DFT results

crystal & space group & system & theory & ionization potential (IP) [eV] \\
\hline
Zn2CdSe3 & P3m1 & (11-20)-oriented surface, d_slab = 6.1 Å & DFT (LDA) & 5.8 \\
tetragonal TlInSe2 & I4/mcm & (101) surface, 7.8 Å film & HSE06@PBE & 5.3 \\